{"compound": "Ga3In2AsN4", "space_group": "P1", "method": "PBEsol", "bulk elastic modulus [GPa]": 133}
{"compound": "ZnCdTe2", "space_group": "P-4m2", "method": "bond-order (force field)", "bulk elastic modulus [GPa]": 45}
{"compound": "zinc-blende AlAs", "method": "r2SCAN", "bulk elastic modulus [GPa]": 77, "experimental value": "bulk modulus = 77 GPa (zincblende)"}
{"compound": "Co3Ru", "space_group": "Pm-3m", "method": "PET-OMat-S (machine-learned potential)", "bulk elastic modulus [GPa]": 112}